Computed values

MgNi2Sb in Fm-3m, No. 225 | r2SCAN | relative increase in electrical resistivity with temperature at 300 K 0.34 % per K | electrical resistivity at 77 K 4.1 μΩ-cm | 8 nm wire resistivity at 300 K along the best of three axes 37 μΩ-cm | current-weighted MFP at 300 K 7.3 nm | Drude relaxation time at 300 K 7.7 fs | electronic thermal conductivity κ_e at 300 K estimated using the Wiedemann-Franz law 38 W/(m·K)
BMg in R-3m, No. 166 | r2SCAN | free-carrier plasma frequency 5.8 eV | rms electron speed at E_F 0.83 ×10⁶ m/s | DOS at E_F summed over both spin channels 0.23 per eV per atom | λ_ep 0.40 | transport EPC parameter 0.27 | phonon energy at which the cumulative transport electron-phonon coupling reaches half its total 58 meV
Al2O6SiZn in C2/c, No. 15 | r2SCAN | rms vibrational amplitude of Si in the a direction at 298 K 0.065 Å | rms displacement of Si along the b axis at 298 K 0.078 Å | Si c-axis RMS displacement at 298 K 0.082 Å | rms vibrational amplitude of O in the a direction at 298 K 0.091 Å | rms displacement of O along the b axis at 298 K 0.113 Å | O c-axis RMS displacement at 298 K 0.102 Å
strontium hafnium oxide in R-3, No. 148 | r2SCAN | vibrational Helmholtz energy A_vib at 50 K 58 meV atom⁻¹ | vibrational Helmholtz energy A_vib at 100 K 56 meV atom⁻¹ | vibrational Helmholtz energy A_vib at 200 K 44 meV atom⁻¹ | vibrational Helmholtz energy A_vib at 298 K 25 meV atom⁻¹ | vibrational Helmholtz energy A_vib at 600 K -73 meV atom⁻¹ | vibrational Helmholtz energy A_vib at 1000 K -259 meV atom⁻¹